When one impact of a neutral 15 eV Ar atom on Br/Si(100)-(2×1) (two Br per dimer, one on each atom) (incident along the normal, aimed at a point 0.1 Å from the middle of the widest gap between the top atoms, on a line that passes 1.90 Å from Si 1.2 Å below the top and 0.15 Å from Si 2.5 Å below the top, slab at 0 K) is calculated with r²SCAN+rVV10 on r²SCAN geometries (remark: not checked against measurements; a longer run might end differently; one trajectory, not a mean; too near zero to tell its sign), the lasting energy change (of the relaxed slab holding the Ar and whatever left it, at rest, over the untouched slab and the free projectile) is -0.13 eV.